Si2GeS6 in Fdd2
functional: HSE
remark: doubtful: it includes the strain energy of another functional's geometry
enthalpy of mixing ΔH_mix from the Fdd2 end members GeS2 and SiS2: -3.023 meV/atom